DFT results

compound, space group, system, functional, remark, result
Ir2Co, C2/m, -, PBEsol+DMFT, -, max. long-lived d moment (PM state) 0.683 μ_B; largest equal-time local magnetic moment of any d shell 1.627 μ_B; ratio of the quasiparticle effective mass to the band mass 1.626
Hf2FeSi, I-4m2, -, r²SCAN+rVV10, -, average DOS within approximately ±0.2 eV of the Fermi level 0.733 states/eV per atom
Hf3TaSe8, P-3m1, -, MS-B86bl, -, average DOS within approximately ±0.4 eV of the Fermi level 0.236 states/eV per atom
V4Cr, R-3m, -, MACE-MPA-0 (machine-learned potential), without LO-TO splitting, top zone-centre optical mode 293 cm⁻¹
MgLu2SiSe6, R-3, -, PBEsol, -, formation enthalpy -1.1 eV atom⁻¹
K2PbBr6, I4/m, -, HSE06, -, formation enthalpy -1.2 eV atom⁻¹
Ga4AlBAs4Sb2, Cm, -, SevenNet-l3i5 (machine-learned potential), -, formation enthalpy -0.2 eV atom⁻¹
Ag2Se3, Fdd2, -, MACE-MPA-0 (machine-learned potential), -, formation enthalpy 0.0 eV atom⁻¹
AgCu2AsSe4, P-42m, -, PBEsol, -, average DOS within approximately ±0.2 eV of the Fermi level 0.644 states/eV per atom
Zr3GeO8, I-42m, +0.8% [001] uniaxial strain, HSE06, -, calculated band-gap energy 5.8 eV
L21 TiCu2Al, -, +2.4% biaxial (111) strain at constant perpendicular cell length, MACE-MPA-0 (machine-learned potential), -, elastic strain energy 16.34 meV atom⁻¹; half-trace of the in-plane stress tensor (compression negative) 7.460 GPa
PbGe3O8, C2/m, +1.6% uniaxial strain along [010], r²SCAN, -, lattice parameter a 8.945 Å; b 6.144 Å; lattice constant c 4.564 Å; ρ_calc 7.326 g/cm^3; mean nearest-neighbour distance 1.915 Å; shortest bond length from Pb to its first coordination sphere 2.130 Å
MgIn2Se4, P-42m, -, mBEEF, doubtful: it includes the strain energy of another functional's geometry, formation enthalpy -0.8 eV atom⁻¹
Mn14FeGa, Amm2, -, PBEsol, doubtful, formation enthalpy 0.0 eV atom⁻¹
B2 PdAl, -, -, optB88-vdW, -, mean atomic volume 15 Å³/atom
LuOs2Ge2, I4/mmm, -, MACE-MPA-0 (machine-learned potential), -, bulk modulus K 162 GPa
KAs4N3O6, P6/mmm, -, HSE06+BSE, -, electron–hole binding energy of the lowest direct excitonic state 1.294 eV; optical reflectance for 589 nm light 11.36 %; refractive index at 589 nm 2.017
Ca7As3O2, I4/mmm, -, HISS, -, calculated band-gap energy 0.0 eV
Ta3NbMo2, I4/mmm, +0.5% biaxial strain in the (001) plane, PBEsol, -, mean atomic volume 17 Å³/atom
IrNiAg3Ru2, Cm, -, r²SCAN, -, net magnetization 0.5 μB per atom
Ti6Sc2N, P-3m1, -, TM, "doubtful: the average over energy may be far from the value at the Fermi level itself, and can even change the other way", average DOS within approximately ±0.2 eV of the Fermi level 1.056 states/eV per atom
LaV2O6, C2/m, -1.5% (010) biaxial strain, HSE06, -, max. atomic spin moment m_s 0.565 μ_B
ZrAgGe, I4/mmm, in the unit cell of ZrCuGe, SCAN, -, calculated band-gap energy 0.0 eV
Ag3AlS4, Pc, -, r²SCAN-L, doubtful: it includes the strain energy of another functional's geometry, relative energy vs. I-42m ordering 11.17 meV atom⁻¹
Sc4CoCu3, P4/mmm, -, PBEsol, without LO-TO splitting, top zone-centre optical mode 278 cm⁻¹
Ag6AsPO8, R3, -1.5% biaxial strain in the (10-10) plane, HSE06, -, calculated min. direct gap 1.641 eV
SrBi2O6, P-31m, +2% [11-20] uniaxial strain, PBEsol+D3(BJ), -, calculated min. direct gap 1.443 eV
Hf4Sb2AsP, P-3m1, -, HISS, -, mean atomic volume 21 Å³/atom
SrCa3Po4, Pm-3m, +0.5% (110) biaxial strain, PET-MAD-S 1.6 (machine-learned potential), -, mean atomic volume 36 Å³/atom
GeInGaTe4, -, sheet, r²SCAN, -, average DOS within approximately ±0.2 eV of the Fermi level 0.257 states/eV per atom
Hf3V3GeSi2, P-62m, -, PBEsol, -, lowest q = 0 optical phonon frequency ν_opt (minus sign if imaginary) 110.5 cm⁻¹
BaNa6Sb, R-3m, -, LDA, -, average DOS within approximately ±0.2 eV of the Fermi level 0.576 states/eV per atom